PbSnAg₂Te₄ (#42) by PET-OMat-S (machine-learned potential) -> formation energy -0.2 eV atom⁻¹
RbCuMnTe2 (I-4m2) by DFT-LDA (remark: doubtful: it includes the strain energy of another functional's geometry) -> formation energy -0.3 eV atom⁻¹
HgZnSSe (#10) by DFT-LDA (remark: doubtful: it includes the strain energy of another functional's geometry) -> formation energy -0.3 eV atom⁻¹
HfAg₂BaSe₄ (#23) by PET-OMAD-S (machine-learned potential) -> formation energy -1.0 eV atom⁻¹
LiHf3O6 (Cm) by MS-B86bl (remark: doubtful: it includes the strain energy of another functional's geometry) -> formation energy -3.0 eV atom⁻¹
NiCo₅Fe₂ (#139) by HSE06 hybrid DFT (remark: doubtful: it includes the strain energy of another functional's geometry) -> formation energy -0.1 eV atom⁻¹
Tl2NiH4 (I4/mmm) by DFT (PBEsol) -> formation energy 0.2 eV atom⁻¹
Ag₃NiIr₂ (#12) by MACE-MPA-0 (machine-learned potential) -> formation energy 0.3 eV atom⁻¹